Calculations on Mo4S4SeTe3 in Pm with r2SCAN+D3(BJ) yield a length of lattice vector a of 5.694 angstrom, a cell length b of 3.314 angstrom, a lattice constant c of 13.64 angstrom, a ρ of 6.283 g cm⁻³, an average nearest-neighbour interatomic distance of 2.484 angstrom and a conventional unit-cell parameter β of 91.32 degrees.